DFT results

compound  symmetry  case  functional  remark  dipolar hyperfine constant T for ⁴⁷Ti (A∥ = a_iso + 2T) [MHz]
rutile TiO2  P42/mnm  nearest-neighbor Ga_{Ti}–V_{O} pair, charge 0, spin 1/2, about C1 symmetry, nucleus: Ti with 6 O at 1.84 to 2.06 Å, 2.82 Å from the atom with the most spin  DD-PBE0 on HSE06 geometries  hardly checked against measurements for such a metal; the defect's images may have set the spin's place; the orbital term is left out, and may be large  -1.60